Calculated properties

Compound	Symmetry	System	Method	Remark	Result
2H-aluminum nitride	-	C at an interstitial site (C_i), charge state -2, free-carrier scattering neglected, defect concentration 1 × 10²⁰ cm⁻³, directionally averaged	PBEsol (partly with r²SCAN force constants) + T-matrix and Boltzmann transport	the same calculation in r2SCAN missed its lab check on dopants that give free carriers; the defect's scattering is probably a little low; from a small supercell, whose images affect the defect strongly	200 K lattice thermal conductivity 175 W/mK; 400 K lattice thermal conductivity 99.4 W/mK; 600 K lattice thermal conductivity 72.2 W/mK
InGaZnO4	P2/m	Si on Ga's site next to Si on Ga's site, Ga and Zn ordered in rows, charge +2, Ci but nearly C2h symmetry, local vibrational mode: the 7th highest of 8	r2SCAN	its lab check passed, but had no case like this	isotopic shift of the harmonic frequency on replacing both ²⁸Si atoms of the defect with ³⁰Si -4.1 cm-1